Simulation summary

rutile TiO2 in P42/mnm, Ga on Ti's site next to interstitial H, charge -1, spin 1/2, about C1 symmetry, nucleus: H with 1 O at 0.98 Å, part of the defect, 5.62 Å from the atom with the most spin by DD-PBE0 on HSE06 geometries => isotropic ¹H hyperfine coupling a 0.00 MHz, axial ¹H hyperfine coupling b (A∥ = a + 2b) 0.34 MHz, net spin on the atom (in its Voronoi cell) 0.000 electrons
O vacancy with added NH near the interface of amorphous HfO₂ on single-layer WS₂, 1.1 Å into the a-HfO₂ from interface 1 by HSE06+D3(BJ) (remark: one site in one model; the passivant doesn't stay bonded at the defect) => net spin moment (charge state +2) 0.00 μB
In atom dissolved interstitially in amorphous Ta₅₀C₂₅N₂₅, relaxed from the largest voids, site-averaged by r2SCAN meta-GGA (remark: not checked against measurements; a learned potential made the glass) => solution energy (against bulk In) 2.44 eV
4H-SiC in P63mc, Ge on Si's site next to Mg on Si's site, on the hexagonal site of Si and the quasi-cubic site of Si, net spin 2 μB at charge 0 and 1 μB at charge -1 by HISS (remark: the pair isn't bound at some charges; such values missed their lab check) => emission width at 0 K (electron capture at charge 0) 0.44 eV, emission width at 0 K (hole capture at charge -1) 0.39 eV
O-modified Cu(111) (1.5 O nm⁻² added to the bare surface), recoil ejection of Cu from the surface, kick along the outward normal to Cu, 9 Cu-Cu and 1 Cu-O bonds to the surface, 1.09 Å below the highest atom, 0.66 nm² cell at 0 K by r²SCAN molecular dynamics (remark: this method missed its lab check on differences between elements' cohesive energies; it probably has to squeeze past another atom) => threshold recoil energy 6.08 eV, ratio of the threshold recoil energy to the frozen-atom removal energy 1.17
Rh in No. 225, freestanding (110) thin film (t = 1.21 nm), 9 atomic planes, ordered array of 9.8 H adatoms per nm² on the upper surface, at 300 K, current flow in the [001] direction by PBEsol on rescaled r²SCAN geometries (remark: not checked against measurements; functionals differ widely on its moments) => ballistic conductance per width 21.2 G₀/nm, ballistic conductance per cross-sectional area 1.36 ×10¹⁵ S/m², ratio to the bulk's ballistic conductance per area 0.570, ratio to the bulk's conductivity (at the same constant relaxation time) 0.314, ratio to the clean film's ballistic conductance (along the same crystal direction) 0.843
Al₂O₃/GaN(0001), Ga atom (bonded to 3 N at 1.99 to 2.05 Å; 1.8 Å from the defect's centre; 0.6 Å into the GaN from the interface at the Ga face (0001) of GaN) at an O vacancy (charge 0; 1.1 Å into the amorphous Al2O3 from the interface at the Ga face (0001) of GaN) in a stack by r²SCAN ΔSCF on HSE06 geometries (remark: atoms' shifts narrowly missed their lab check; one small model of the interface; the glass has partly ordered) => core-level Ga 2p binding-energy shift (relative to the same atom without the defect) -0.61 eV
a bilayer of SnSSe (Se-Sn-S from the bottom) on GaSe sliding from AbbA BcA to AbbA CaB stacking, sites lettered from the bottom, anions in capitals, strained to a common lattice by DFT-LDA (remark: not checked against measurements) => peak interlayer shear stress (out of AbbA BcA stacking) 330 MPa
β-Ga2O3 in C2/m, Be on Ga's site next to a vacancy of O, charge 0, spin 1/2, on the Ga site with 4 O at a mean 1.84 Å and the O site with 3 Ga at a mean 1.91 Å, about Cs symmetry by HSE06 hybrid DFT (remark: this charge is never the stable one) => net spin on all the Be atoms 0.04 electrons, net spin on all the Ga atoms 0.56 electrons, net spin on all the O atoms 0.40 electrons
tungsten on Al sites in the Al₃Sc(111) / N-terminated TiN(111) coincidence interface, Γ = 1/0.87 atoms/nm², 1:4 interface supercell, twisted by 0°, TiN lattice strained -3.4% and -3.4% by RPBE (remark: not checked against measurements; an idealized interface, with no sites tried inside the TiN; a lower, rearranged form isn't counted) => segregation energy from a substitutional site in bulk Al3Sc (negative if bound) (most stable site) -0.09 eV
O diffusion along the Σ9 (114)[11̄0] symmetric tilt grain boundary in bcc Nb by DFT (PBEsol) (remark: the same calculation in r2SCAN missed its lab check) => migration barrier of the interstitial O (along [1-10]) 1.03 eV, migration barrier of the interstitial O (along [22-1]) 1.13 eV
InAl7N8 in Cm, Pt on In's site, an ordered alloy by DD-RSH-CAM => distance from the Pt atom to its nearest neighbour, N (charge -3) 2.06 Å, displacement of the Pt atom from the lattice site (charge -3) 0.60 Å
the reaction Al(CH3CH(CH2)CH3)2Cl* → Al(CH3CH(CH2)CH3)Cl* + CH3CH(CH2)CH3* on Al-terminated Ni2Al3(10-11) by optB88-vdW//rev-vdW-DF2 (remark: this method puts whole depositions too far uphill) => reaction energy (each species adsorbed separately) -0.31 eV
interstitial O in a non-crystalline In-Ga-Zn mixed oxide (In:Ga:Zn = 3:2:1 by moles of metal), at a site where it rests at charge 0 as a peroxide ion, with O bonded to In at 2.28 Å, In at 2.43 Å, In at 2.49 Å, and O bonded to In at 2.14 Å, In at 2.20 Å, In at 2.43 Å, Fermi level at the conduction band minimum, against ½O2 by HSE06 (relaxed in HSE06) (remark: a learned potential made the glass; not checked against measurements, and a related check on crystals missed; one site in one model) => formation energy (charge 0) 1.23 eV, formation energy (charge -2) -1.58 eV
a Si dangling bond (backed by three Si) near the interface of HfO2 on Si(001), 0.6 Å into the Si from interface 1, the upper (001) face of Si against HfO2, total charge 0, reaction: Si-H → bare Si + H on a nearby anion by r2SCAN meta-GGA (remark: one path at one site in one model; the same calculation in HSE06 missed its lab check) => forward barrier 0.94 eV
Ga7AlAs8 in F-43m, Sn on As's site, an ordered alloy, on the 16e site with 4 Ga neighbours at a mean 2.46 Å by DD-RSH-CAM (remark: a further charge may be stable; this method missed its lab check) => highest stable charge 0.00 e, lowest stable charge -1 e
amorphous In-Ga mixed oxide with a molar In-to-Ga ratio of 1:2, Ga atom (neighbours O at 1.79, 1.83, 1.86 and 1.90 Å; nearest metal Ga at 2.92 Å; 2.4 Å from the defect) at interstitial H (charge +1; as a hydroxyl; nearest metals Ga at 2.4 Å, Ga at 2.4 Å, Ga at 3.0 Å, Ga at 3.1 Å and In at 3.4 Å) by HSE06 ΔSCF on r²SCAN geometries (remark: not checked against measurements; a learned potential made the glass; without the cell's charged background, about 0.2 eV higher per unit of positive charge) => core-level Ga 2p binding-energy shift (relative to its element's mean in the defect-free film) 0.63 eV
amorphous indium gallium zinc oxide with an atomic ratio of In:Ga:Zn = 1:3:6, Zn atom (bonded to 4 O at 1.93 to 2.00 Å), undefected host, quenched structure no. 7 by LAK on r²SCAN geometries (remark: such values missed their lab check; a learned potential made the glass) => quadrupole coupling C_Q of ⁶⁷Zn -14.6 MHz
baddeleyite-type HfO₂, defect pair of Al at the Hf position and In at the Hf position, charge -1, spin 1/2, about C1 symmetry, nucleus: Hf with 7 O at 2.03 to 2.28 Å, 3.68 Å from the atom with the most spin by PBEsol on HSE06 geometries (remark: this charge is never the stable one; the isotropic part lacks core polarization) => isotropic ¹⁷⁷Hf hyperfine coupling a -4.87 MHz, axial ¹⁷⁷Hf hyperfine coupling b (A∥ = a + 2b) 1.01 MHz
Si₂H₆* + Cl* → SiH₃SiH₂* + HCl* on CoSi₂(111) (Si termination, precovered with 9.0 Cl per nm²), A = 1.12 nm² by optB88-vdW//rev-vdW-DF2 (remark: not checked against measurements; the surface itself rearranges; the layer rearranges into a higher form than its reference, and a lower one may exist; an adsorbed state may be short-lived; may include a further rebuilding of the surface) => reaction energy (each species adsorbed separately) 1.27 eV
SiGe (F-43m) with 6.25% of the Si atoms replaced by O (1.5×10²¹ cm⁻³), ordered alloy, periodic array of neutral dopants, at the undoped r2SCAN lattice, site symmetry mm2, no spin-orbit coupling by LAK on r²SCAN geometries (remark: not checked against measurements; the host is distorted throughout the cell; another form is close in energy, and other methods may prefer it) => shift of the valence band edge on doping (aligned at the host's cores) -0.173 eV, spectral weight kept by the valence band edge 72 %, share of the valence band edge on O 3.0 %, shift of the conduction band edge on doping (aligned at the host's cores) 0.304 eV, spectral weight kept by the conduction band edge 78 %, share of the conduction band edge on O 2.8 %
Si(110), with one H on each top Si atom, etch step (*Si)(*SiH)2Si• + CF4(g) → (*Si)(*SiH)2SiF + CF3(g) (the dangling bond taking F from CF4), 1.25 nm² cell by RPBE//r²SCAN+rVV10 (remark: r2SCAN+rVV10 missed its lab check on barriers; semilocal DFT tends to lower or remove radicals' barriers) => activation barrier (from the adsorbed state) 1.21 eV, transition-state energy (relative to the separated reactants) 1.26 eV, reverse barrier (from the adsorbed products) 1.43 eV, overall barrier (largest rise from any state to a later one, desorption included) 1.26 eV
the transition state of the gas-phase protolysis MnCp2 + HCl → MnCpCl + CpH, sextet path by ωB97X-D3(BJ) => H-C distance (forming bond) 1.90 Å, H-C Mayer bond order (forming bond) 0.12
amorphous indium gallium zinc oxide with an atomic ratio of In:Ga:Zn = 3:1:1, In atom (bonded to 5 O; 3.18 Å from the defect) at an O vacancy with one H 3.9 Å away (charge +1; as H on metal; the missing O was bonded to 1 In and 3 Zn; the metals nearest to the vacant site are Zn at 2.0 Å, Zn at 2.1 Å, Zn at 2.4 Å, In at 2.5 Å and In at 3.0 Å) by LAK on r²SCAN geometries (remark: such values missed their lab check, which had only other elements; a learned potential made the glass) => quadrupole coupling C_Q of ¹¹⁵In 254 MHz
single adsorbed manganese atom on (111)-oriented platinum strained 1.5% in biaxial tension by DFT (PBEsol) (remark: the same calculation in r2SCAN+rVV10 missed its lab check on metal adatoms) => adsorption energy from the free atom (negative if bound) -4.427 eV
β-Si₃N₄, defect pair of Hf at the Si position and Mg at the Si position, charge -1, spin 1/2, about Cs symmetry, nucleus: Mg with 4 N at 1.90 to 2.01 Å, part of the defect, 2.01 Å from the atom with the most spin by r²SCAN on HSE06 geometries => net spin on the atom (in its Voronoi cell) -0.003 electrons
bixbyite In₂O₃ in No. 206, defect pair of Mg at the In position and Si at the In position, charge +1, spin 1/2, on the In site with 6 O at a mean 2.18 Å and the In site with 6 O at a mean 2.19 Å, about C1 symmetry, nucleus: In with 6 O at 2.13 to 2.34 Å, 2.13 Å from the atom with the most spin by r²SCAN on HSE06 geometries (remark: a lower, rearranged state exists; the isotropic part lacks core polarization) => isotropic ¹¹⁵In hyperfine coupling a -125 MHz, axial ¹¹⁵In hyperfine coupling b (A∥ = a + 2b) -2.93 MHz
freestanding (101)-oriented Hf₀.₅Zr₀.₅O₂ thin film 8 cation layers thick, cut from the ferroelectric orthorhombic Pca2_1 phase, polar axis along c, alternating Hf and Zr planes, 1 H₂O adsorbed per 37 Å² surface cell on each side by r²SCAN+rVV10 (remark: not checked against measurements; includes the effect of the field from its faces' net charge; it may have no barrier to the lower form; only metastable) => energy above the lowest structure found for this film 22 meV per cation
Cu substituting for Ti at the Σ5 (210)[001] symmetric tilt grain boundary in rock-salt TiN, 0.80 nm² per solute atom by RPBE (remark: not checked against measurements; the solute relaxes over 1 Å off that site) => segregation energy from a substitutional site in bulk TiN (negative if bound) (most stable site) -0.88 eV
O vacancy near the interface of HfO2/SiO2 on Si(001) (model 2), within amorphous SiO₂, 1.0 Å from interface 3 (second SiO₂/HfO₂ boundary), 2 Si neighbours at the site by HSE06 hybrid DFT (remark: one site in one model) => net spin moment (charge state +1) 1 μB, shortest distance across the vacancy, Si-Si (charge state +1) 3.44 Å, largest Hirshfeld spin of one atom, on Si (charge state +1) 0.61 μB
zinc blende GaP in No. 216, Ti at the Ga position, charge -1, spin 1, about Td symmetry, nucleus: Ti with 4 P at 2.45 Å, part of the defect and with the most spin by HSE06 hybrid DFT (remark: transition-metal guests' couplings missed their lab check; the orbital term is left out, and may be large) => axial ⁴⁷Ti hyperfine coupling b (A∥ = a + 2b) 0.00 MHz
Si–N bond cleavage by aqueous H₂PO₄⁻ in the silicon nitride cluster model Si(NHSiH₃)₂(NH₂)-NHSiH₃, explicit solvation by 3 further H2O, 1 mol dm⁻³ etchant, by an associative mechanism by r²SCAN-D4/SMD//B3LYP-D4 (remark: this method missed its lab check) => Gibbs energy of the product complex relative to the separated reactants (25 °C) -26.2 kJ/mol